Simulation summary

PBE gives Ca2CoNi2Al in Cmcm a density of 4.72 g cm⁻³, a decomposition energy (negative if stable) of 119 meV per atom, a cohesive energy of 3.81 eV/atom and a N(EF) of 0.91 per eV per atom.
r2SCAN gives TiVW2C4 in P-3m1 a density of 10.80 g cm⁻³, a cohesive energy of 7.38 eV/atom and a N(EF) of 0.29 per eV per atom.